{"compound": "Fe3Rh4Ge", "space_group": "Im-3m", "method": "r²SCAN", "net magnetic moment μ [μB/atom]": 0.00}
{"compound": "Ti₂ReOs", "space_group": "Fm-3m, no. 225", "method": "r2SCAN+rVV10", "mean atomic volume [Å³/atom]": 14.7}